Calculated properties

Task: estimate the r2SCAN+rVV10 result for the (13-3) face of Cd3SeTe2 in Cc.
Answer: surface energy 0.40 J/m²

Task: estimate the r²SCAN result for the (001) face of AlAs3Ca3 in Pnma.
Answer: surface energy 0.63 J/m²

Task: estimate the r²SCAN result for the (102) face of AgPdSc2 in P4/mmm.
Answer: surface energy 1.22 J/m²

Q: What does r2SCAN+U+rVV10 give for the (111) face of Mo2O6W in P42/mnm?
A: The surface energy is 1.76 J/m².

Q: What does r²SCAN give for the (001) face of BiLu2O2 in I4/mmm?
A: The surface energy is 0.98 J/m².

Task: estimate the r2SCAN+rVV10 result for the (111) face of I4Na2Sr in Cmmm.
Answer: surface energy 0.27 J/m²

Task: estimate the r²SCAN result for the (10-12) surface of Ti10Ga3Sb3 in P-62m.
Answer: surface energy 1.61 J/m²

Task: estimate the r2SCAN+rVV10 result for the (012) surface of TaRhSi in Pnma.
Answer: surface energy 3.03 J/m²